Task: estimate the r²SCAN+rVV10 result for Sr4Se3 (space group R-3m).
Answer: mean atomic volume 34.3 Å³ per atom

Q: What does HSE give for PbTi2O5 (space group Pmmn)?
A: The mean atomic volume is 14.2 Å³ per atom.

Q: What does r²SCAN give for zinkosite (ZnSO4)?
A: The bulk modulus B0 is 80 GPa.

Q: What does r²SCAN give for Y6Pt2Al (space group Immm)?
A: The bulk modulus B0 is 66 GPa.